DFT (r2SCAN) run on monoclinic HfO2 (space group P21/c, #14), Pb on the Hf site, net magnetization 0 μB (q = 0), 1 μB (q = -1) (remark: one charge is never the lowest (negative U); such energies were too low in their lab check) finished: vertical emission energy if radiative (electron capture at charge 0) = 0.95 eV, vertical photoionization energy (electron release from charge -1) = 3.06 eV